Computed values

La2FeGa6 (space group Fm-3m) was studied in DFT-r2SCAN, where its elastic tensor component C11 equals 154 GPa, its elastic tensor component C12 equals 37.1 GPa and its elastic tensor component C44 equals 33.0 GPa. Cs3PaPu2S6 (space group C2/m) was studied in r²SCAN+rVV10, where its elastic tensor component C11 equals 73.5 GPa, its elastic tensor component C12 equals 17.1 GPa, its elastic tensor component C13 equals 25.4 GPa, its elastic tensor component C22 equals 74.7 GPa, its elastic tensor component C23 equals 25.6 GPa and its elastic tensor component C33 equals 80.2 GPa.